Calculated properties

fluorinated monoclinic HfO2(-111) surface at a F coverage of 18.3 nm⁻², top Hf atom (originally bonded to already come out onto the surface, 6.3 Å from its site, and has 6 F) carrying 1 NH2 (the surface has 1 F fewer), in a rebuilt form of the surface, 1.31 nm² cell by r2SCAN+rVV10 (remark: the surface has many rebuilt forms, and lower ones may exist; the surface is metastable, as it has a lower form) => Bader charge on Hf 2.82 e, total net charge on the ligands (Bader) -0.57 e, displacement of the Hf atom toward the vacuum 0.02 Å, shortest Hf–surface bond length 2.18 Å, residual coordination number of the Hf atom to the surface 2
HfF4(100) with one added HfF4 unit, added Hf atom (originally bonded to 6 F) carrying 2 PMe3, 1.52 nm² cell by r2SCAN+rVV10 (remark: a state may be metastable) => Bader charge on Hf 2.70 e, total net charge on the ligands (Bader) 0.45 e, displacement of the Hf atom toward the vacuum 0.45 Å, shortest Hf–surface bond length 2.07 Å, residual coordination number of the Hf atom to the surface 3
fluorinated monoclinic HfO2(-111), with 18.3 F per nm², top Hf atom (originally bonded to already come out onto the surface, 6.3 Å from its site, and has 6 F) carrying 2 NH3, in a rebuilt form of the surface, 1.31 nm² cell by r2SCAN+rVV10 (remark: the surface has many rebuilt forms, and lower ones may exist; the surface is metastable, as it has a lower form) => Bader charge on Hf 2.81 e, total net charge on the ligands (Bader) 0.27 e, displacement of the Hf atom toward the vacuum -0.29 Å, shortest Hf–surface bond length 2.15 Å, residual coordination number of the Hf atom to the surface 3
HfF4 in amorphous form, top Hf atom (originally bonded to 6 F) carrying 1 CO, 1.39 nm² cell by r2SCAN+rVV10 (remark: one site of one small amorphous model) => Bader charge on Hf 2.87 e, total net charge on the ligands (Bader) 0.07 e, displacement of the Hf atom toward the vacuum -0.08 Å, shortest Hf–surface bond length 2.06 Å, residual coordination number of the Hf atom to the surface 4
zinc-blende GaP, Hf_Ga center by DFT-r2SCAN => net atomic charge of Hf from Bader analysis, defect charge state +1 1.93 e, net atomic charge of Hf from Bader analysis, defect charge state -1 1.57 e
Si2ON2 (No. 36), Hf_Si center by DFT-r2SCAN => net atomic charge of Hf from Bader analysis, defect charge state 0 2.48 e, net atomic charge of Hf from Bader analysis, defect charge state -2 2.33 e
bromellite (BeO), Hf_Be center by DFT-r2SCAN (remark: may be far off, from a poor partition) => net atomic charge of Hf from Bader analysis, defect charge state +2 2.59 e, net atomic charge of Hf from Bader analysis, defect charge state +1 2.09 e, net atomic charge of Hf from Bader analysis, defect charge state 0 1.58 e, net atomic charge of Hf from Bader analysis, defect charge state -1 0.89 e, net atomic charge of Hf from Bader analysis, defect charge state -3 1.13 e, net atomic charge of Hf from Bader analysis, defect charge state -4 1.45 e
beta-Si3N4 (No. 176), Hf_Si center by DFT-r2SCAN => net atomic charge of Hf from Bader analysis, defect charge state 0 2.40 e, net atomic charge of Hf from Bader analysis, defect charge state -1 2.13 e, net atomic charge of Hf from Bader analysis, defect charge state -2 2.15 e, net atomic charge of Hf from Bader analysis, defect charge state -4 2.13 e
rhombohedral YOF (No. 166), Hf_Y center by DFT-r2SCAN (remark: this charge state isn't settled; may be far off, from a poor partition) => net atomic charge of Hf from Bader analysis, defect charge state +1 2.74 e, net atomic charge of Hf from Bader analysis, defect charge state -1 2.70 e
YAG (Y3Al5O12) (No. 230), Hf_Y center by DFT-r2SCAN => net atomic charge of Hf from Bader analysis, defect charge state +1 2.76 e